splitting of adsorbed SiCl₃ into adsorbed SiCl₂ and one chlorine adatom on the silicon-terminated (101̄1) plane of hexagonal MoSi₂; r²SCAN+rVV10//rev-vdW-DF2 (remark: the same calculation in rev-vdW-DF2 missed its lab check; the saddle is mainly another motion than the bond's breaking); activation barrier from the adsorbed reactant: 0.32 eV
H-transfer step from adsorbed CH₃C(CH)NC to the Ni(111) surface, CH₃C(CH)NC* → CH₃C(C)NC* + H*; rev-vdW-DF2 (remark: this method missed its lab check); activation barrier from the adsorbed reactant: 0.37 eV
the reaction CHNH* → HCN* + H* on Si-terminated HfSi(210) (axes b < c < a); r²SCAN+rVV10//rev-vdW-DF2 (remark: the same calculation in rev-vdW-DF2 missed its lab check); activation barrier from the adsorbed reactant: 1.43 eV
dissociation step acacH(ad) → acac(ad) + H(ad) on the Ir(211) facet, Hacac: acetylacetone (enol), acac: acetylacetonate; rev-vdW-DF2 (remark: this method missed its lab check); activation barrier from the adsorbed reactant: 0.70 eV; energy of the transition state relative to the gas-phase reactant: -1.59 eV
the reaction RuO* → Ru* + O* on Ru(10-11); rev-vdW-DF2 (remark: this method missed its lab check); activation barrier from the adsorbed reactant: 0.22 eV
dissociation step *Mo(CH₂CHCH₂)₄ → *Mo(CH₂CHCH₂)₃ + *CH₂CHCH₂ on the (110) facet of Mo; RPBE//rev-vdW-DF2; activation barrier from the adsorbed reactant: 0.44 eV; energy of the transition state relative to the gas-phase reactant: 0.17 eV
decomposition of surface-bound SiH₃SiH to surface-bound SiH₃ and SiH on silicon-terminated Mo₃Si(110); RPBE//rev-vdW-DF2 (remark: an adsorbate has partly split); activation barrier from the adsorbed reactant: 0.47 eV
CH₃NC(CH₃)(O)NCH₃* → Me-amd* + O* on the Cu(111) surface, Me-amd: N,N'-dimethylacetamidinate; rev-vdW-DF2 (remark: this method missed its lab check); activation barrier from the adsorbed reactant: 0.19 eV
reaction C2* → 2 C* on Si-terminated PtSi(011) (axes b < a < c); RPBE//rev-vdW-DF2 (remark: the surface itself rearranges); activation barrier from the adsorbed reactant: 2.82 eV
elementary step CH₃CH* → CH₂CH* + H* on β-Mo₂N(001) (Mo/N termination); r²SCAN+rVV10//rev-vdW-DF2 (remark: the same calculation in rev-vdW-DF2 missed its lab check); activation barrier from the adsorbed reactant: 0.43 eV
reaction NH* → H* + N* on Si-terminated ZrSi2(021) (axes c < a < b); rev-vdW-DF2 (remark: this method missed its lab check); activation barrier from the adsorbed reactant: 1.42 eV
the reaction CF* → C* + F* on Co(0001); rev-vdW-DF2 (remark: this method missed its lab check); activation barrier from the adsorbed reactant: 1.23 eV
C₂H₅(ads) → C₂H₄(ads) + H(ads) on θ-CuAl₂(001) (Al termination, O precoverage 10.9 nm⁻²), A = 1.46 nm²; rev-vdW-DF2 (remark: this method missed its lab check on clean surfaces' barriers; the surface itself rearranges; an adsorbed state may be short-lived; the layer has a lower arrangement that the search missed; may include a further rebuilding of the surface); activation barrier from the adsorbed reactant: 1.36 eV
CHCHN(ads) → CCHN(ads) + H(ads) on NiAl(110) with mixed Al/Ni termination; RPBE//rev-vdW-DF2; activation barrier from the adsorbed reactant: 1.10 eV
H-transfer step from adsorbed SiHCl₂ to the W(110) surface, SiHCl₂* → SiCl₂* + H*; rev-vdW-DF2 (remark: this method missed its lab check; further bonds break past the saddle); activation barrier from the adsorbed reactant: 0.12 eV
splitting of chemisorbed CH₃C(O)CHC(C)O into adsorbed CH₃C(O)CHCC and an oxygen adatom on Si-terminated CoSi₂(111); RPBE//rev-vdW-DF2 (remark: the surface itself rearranges); activation barrier from the adsorbed reactant: 0.87 eV
ring-opening reaction of cyclo[C(CH)CCHCHCH]* to adsorbed CHCCHCHCHC over Pt(111); r²SCAN+rVV10//rev-vdW-DF2 (remark: the same calculation in rev-vdW-DF2 missed its lab check); activation barrier from the adsorbed reactant: 1.03 eV
decomposition of surface-bound SiF₃N(CH₃)₂ to surface-bound N(CH₃)₂ and SiF₃ on silicon-terminated NbSi₂(101̄2); optB88-vdW//rev-vdW-DF2 (remark: the same calculation in rev-vdW-DF2 missed its lab check; DFT didn't follow the whole path); activation barrier from the adsorbed reactant: 0.61 eV; energy of the transition state relative to the gas-phase reactant: -0.04 eV
the reaction PH3* → PH2* + H* on Al-terminated RuAl(100); rev-vdW-DF2 (remark: this method missed its lab check; further bonds break past the saddle); activation barrier from the adsorbed reactant: 0.62 eV; energy of the transition state relative to the gas-phase reactant: -0.09 eV
reaction Ta(N(CH3)2)5* → Ta(CH3NCH2)(N(CH3)2)4* + H* on N-terminated ε-TaN(10-11); rev-vdW-DF2 (remark: this method missed its lab check); activation barrier from the adsorbed reactant: 0.31 eV; energy of the transition state relative to the gas-phase reactant: -2.34 eV
C₂H₅* → C₂H₄* + H* on C49 TiSi₂(021) (Si-terminated, a < c < b setting); rev-vdW-DF2 (remark: this method missed its lab check); activation barrier from the adsorbed reactant: 1.59 eV
dissociation of adsorbed cyclo[C(CH₂CH₃)(SiH₂)CHCHCHCH] into adsorbed EtCp and SiH₂ on the Si-terminated IrSi(011) surface (lattice parameters b < a < c); rev-vdW-DF2 (remark: this method missed its lab check); activation barrier from the adsorbed reactant: 1.01 eV
reaction Sc(acac)* → Sc* + acac* on Al/Sc-terminated Al3Sc(111), acac: acetylacetonate; r²SCAN+rVV10//rev-vdW-DF2 (remark: the same calculation in rev-vdW-DF2 missed its lab check; an earlier saddle may be higher); activation barrier from the adsorbed reactant: 2.01 eV
CH₃CH(CH₃)NCCHN(ads) → CH₃C(CH₃)NCCHN(ads) + H(ads) on CoAl(110) with mixed Al/Co termination; r²SCAN+rVV10//rev-vdW-DF2 (remark: the same calculation in rev-vdW-DF2 missed its lab check; the energy of spin polarization is rev-vdW-DF2's; the slab's lower magnetic state isn't used); activation barrier from the adsorbed reactant: 0.88 eV
acac* → CH₃C(O)CC(CH₃)O* + H* step on the Al/Rh-terminated (110) facet of RhAl, acac: acetylacetonate; RPBE//rev-vdW-DF2; activation barrier from the adsorbed reactant: 0.05 eV
splitting of chemisorbed Al(CH₃)Br₂ into adsorbed Al(CH₃)Br and a bromine adatom on Al-terminated Al₃Ta(110); RPBE//rev-vdW-DF2; activation barrier from the adsorbed reactant: 0.34 eV; energy of the transition state relative to the gas-phase reactant: -0.85 eV
the reaction Si2* → 2 Si* on Rh(211); rev-vdW-DF2 (remark: this method missed its lab check; an adsorbate's atoms are at most weakly bonded to each other; the barrier may be too low, as DFT didn't follow the whole path); activation barrier from the adsorbed reactant: 0.53 eV
splitting of chemisorbed Si₂H₆ into adsorbed SiH₃SiH₂ and a hydrogen adatom on Si-terminated TaSi₂(101̄2); RPBE//rev-vdW-DF2 (remark: an adsorbate has partly split; it probably has a faster way to split; the saddle is mainly another motion than the bond's breaking; further bonds break past the saddle); activation barrier from the adsorbed reactant: 0.16 eV
CH₂CC(ads) → CHCC(ads) + H(ads) on IrAl(110) with mixed Al/Ir termination; r²SCAN+rVV10//rev-vdW-DF2 (remark: the same calculation in rev-vdW-DF2 missed its lab check); activation barrier from the adsorbed reactant: 1.28 eV
the reaction TiNBr2* → TiBr2* + N* on N/Ti-terminated TiN(100); r²SCAN+rVV10//rev-vdW-DF2 (remark: the same calculation in rev-vdW-DF2 missed its lab check); activation barrier from the adsorbed reactant: 3.02 eV
the reaction SiI2OH* → SiI2* + OH* on Ru/Si-terminated CsCl-type RuSi(110); optB88-vdW//rev-vdW-DF2 (remark: the same calculation in rev-vdW-DF2 missed its lab check); activation barrier from the adsorbed reactant: 1.10 eV
reaction cyclo[CH(SiH2)CHCHCHCH]* → cyclo[CH(SiH)CHCHCHCH]* + H* on Ni/Si-terminated NiSi(010) (axes b < a < c); rev-vdW-DF2 (remark: this method missed its lab check); activation barrier from the adsorbed reactant: 0.29 eV